RaFe2Se3 [Pm, monoclinic]; r²SCAN+rVV10; volume 25.5 Å³/atom
EuPaN2 [R-3m]; r2SCAN; volume 16.1 Å³/atom
SrNi2In [R3m, rhombohedral]; r2SCAN; mean Bader charge (Sr) 1.32 e; mean Bader charge (Ni) -0.56 e; mean Bader charge (In) -0.20 e
C16H10O6 [P21/c]; r²SCAN+rVV10; mean electron effective mass 4.70 m_e
CaPtRhO6 [P-31c, trigonal]; r2SCAN; site moments (Pt) 0.29 μB; site moments (Rh) 0.90 μB; site moments (O) 0.23 μB
Ac2IrO6 [P21/c, monoclinic]; r2SCAN; energy above hull 0.0 meV/atom; cohesive energy 5.95 eV/atom; density 8.67 g/cm³; formation energy with spin-orbit coupling -2.485 eV/atom
ordered AgGa0.5Al0.5 [Pmm2, orthorhombic]; r2SCAN; mean Bader charge (Ag) -0.42 e; mean Bader charge (Ga) -0.01 e; mean Bader charge (Al) 0.86 e
Pd6S [P-31c, trigonal]; r2SCAN; elastic constant (C11) 215 GPa; elastic constant (C12) 140 GPa; elastic constant (C13) 130 GPa; elastic constant (C33) 170 GPa; elastic constant (C44) 44.1 GPa; elastic constant (C15) -26.0 GPa
Tl2PbHgBr4 [C2/m]; r²SCAN+rVV10; electron mass (at 10° from c) 0.40 m_e; electron mass (across that direction) 0.32 m_e
Sr2Y2Sn2O [I4/mmm]; r2SCAN; absorption of a small sphere in water (400 to 700 nm) 17 μm²/μm³; absorption of a small sphere in water (700 to 1350 nm) 5.7 μm²/μm³
Nb2PdAl3 [P63/mmc, hexagonal]; r2SCAN; interband ε2 (3 eV) 13; interband ε2 (5 eV) 8.6
MgFe3Rh4 [R-3m, rhombohedral]; r2SCAN; volume 13.7 Å³/atom
WNi2Si3 [Pmc21]; r2SCAN; elastic constant (C44) 114 GPa; elastic constant (C55) 156 GPa; elastic constant (C66) 147 GPa
W3Te4S2 [P3m1]; r²SCAN+rVV10; nearest neighbours (W–S) 2.46 Å; nearest neighbours (W–Te) 2.70 Å
Ba3Au2As4 [C2/m, monoclinic]; r²SCAN+rVV10 (remark: metallic, and in good metals electrons carry most of the heat); bulk over shear modulus 1.90; longitudinal sound speed 3.48 km/s; transverse sound speed 1.93 km/s; mean sound speed 2.15 km/s; Debye temperature 212 K; minimum lattice thermal conductivity 0.45 W/(m K)
Ac2NHTe [I-4m2, tetragonal]; r2SCAN; energy above hull 0.0 meV/atom; cohesive energy 4.81 eV/atom; density 8.09 g/cm³; formation energy with spin-orbit coupling -1.514 eV/atom